At the r2SCAN on HSE06 geometries level, molybdenum at a substitutional site in cubic diamond (carbon) (charge +1, spin 1/2, about C2v symmetry, nucleus: C with 4 C at 1.54 to 1.56 Å, 2.94 Å from the atom with the most spin, mean of 4 alike) (remark: in a test radical the isotropic part was over 25% off the all-electron value) shows an isotropic ¹³C hyperfine coupling a of 1.02 MHz and an axial ¹³C hyperfine coupling b (A∥ = a + 2b) of 0.77 MHz.
At the DD-PBE0 on HSE06 geometries level, the iridium interstitial in 4H-silicon carbide [P63mc] (4H polytype, charge 0, spin 1/2, about C1 symmetry, nucleus: C with 3 Si at 1.77 to 2.08 Å and 1 Ir at 1.93 Å, with the most spin) shows an isotropic ¹³C hyperfine coupling a of 42.2 MHz, an axial ¹³C hyperfine coupling b (A∥ = a + 2b) of 32.2 MHz and a net spin on the atom (in its Voronoi cell) of 0.344 electrons.